Simulation summary

[hybrid DFT (HSE06)] Zr2RuGe2 in P4/mbm, (100) surface, 6.4 Å film (remark: doubtful: it includes the strain energy of another functional's geometry): γ_surf = 2.14 J/m²
[hybrid DFT (HSE06)] LaAu2GaSi (100) surface in P4/nmm, tetragonal, 8.7 Å film: density of electronic states g(E) within roughly 0.2 eV on either side of the Fermi level = 0.469 states/eV per atom
[HISS] Pd2B in Pnnm, orthorhombic, Bi(Pd) center, 1 in 16: density of electronic states g(E) within roughly 0.4 eV on either side of the Fermi level = 0.193 states/eV per atom
[HSE12s] IrAl3 in Cmcm, (010) surface, 9.5 Å film: calculated band gap = 0.00 eV